DFT results

According to MGGAC, a film with its surfaces parallel to the (101) planes of W₂Mo (~12 Å thick ({310} of the parent cubic lattice)) has a mean density of states in a window of roughly ±0.2 eV centred on E_F of 0.681 states/eV per atom. At the r²SCAN level, the (101) face of TaW₄Mo₅ [P4/mmm, #123] (12.4 Å thin film) (remark: doubtful) shows a mean density of states in a window of roughly ±0.2 eV centred on E_F of 0.646 states/eV per atom.